DFT results

| formula | symmetry | system | method | workfunction [eV] |
|---|---|---|---|---|
| CrNiP | Pnma | (110) surface plane | r2SCAN | 4.70 |
| La12Ni6Pb | Im-3 | (100) surface plane, no spin | r2SCAN | 2.82 |
| Au5Tl | P6/mmm | (20-21) surface plane | r2SCAN | 4.39 |
| D019 Mg3Al | - | (30-31) surface plane | r2SCAN | 3.76 |
| TaGe | P213 | (110) surface plane | r2SCAN | 4.69 |
| Zr5NbC6 | C2/m | (131) surface plane | r2SCAN | 3.70 |
| Sc4GeN3 | P63/mmc | (10-10) surface | r2SCAN+rVV10 | 2.87 |
| Th3B2C3 | P2/m | (110) surface plane | r2SCAN | 2.50 |
| Hf2Ta2C3 | C2/m | (101) surface | r2SCAN | 3.80 |
| YTh2Si2 | P4/mbm | (201) surface | r2SCAN | 3.36 |
| TiB | Pnma | (102) surface | r2SCAN | 4.20 |
| MoNi4As2 | P42/mnm | (210) surface plane, no spin | r2SCAN | 4.56 |
| RbNi2In9 | P6/mmm | (10-11) surface plane, no spin | r2SCAN | 3.48 |
| ScMo2O6 | P21/c | (11-1) surface plane | r2SCAN | 4.58 |
| A15 Nb3Pt | Pm-3n | (210) surface | r2SCAN | 4.10 |
| CoNbTe2 | P21/c | (100) surface plane | r2SCAN+rVV10 | 4.50 |
| TaV5C3 | C2/m | (111) surface plane | r2SCAN | 4.27 |
| TiCo6Ge6 | P6/mmm | (0001) surface plane | r2SCAN | 5.00 |
| Zr3Zn11 | Immm | (011) surface | r2SCAN | 4.33 |
| MnCoSi2 | P21 | (101) surface plane, no spin | PBEsol | 5.05 |
| L12 FeNi3 | Pm-3m | (111) surface plane | r2SCAN | 5.05 |
| Co3N | P6322 | (0001) surface | r2SCAN | 5.21 |
| Ti3SbN | Imma | (031) surface plane | r2SCAN | 4.02 |
| ZrZn2Sn | P4/mmm | (111) surface plane | r2SCAN | 4.35 |